compound; symmetry; functional; result
C14H10N8S2; P-1; HSE06; "theoretical direct band gap 3.91 eV; theoretical band gap with SOC 3.88 eV"
Bi2MgSe4; R-3m; r2SCAN+rVV10; "theoretical direct band gap 1.02 eV; theoretical band gap with SOC 0.37 eV"
AuSrTeO6; C2; r2SCAN; "theoretical direct band gap 0.99 eV; theoretical band gap with SOC 0.87 eV"
CuBaF5; Imma; HSE06; theoretical direct band gap 3.52 eV
C9H10O2; P21; HSE06; "theoretical direct band gap 5.09 eV; theoretical band gap with SOC 5.09 eV"
V2AtBr5; C2; HSE06; theoretical direct band gap 1.98 eV
Ca2WMoO6; C2/m; HSE06; theoretical direct band gap 0.93 eV
Ru-1212 (RuCu2GdSr2O8); P4/mmm; HSE06; theoretical direct band gap 1.60 eV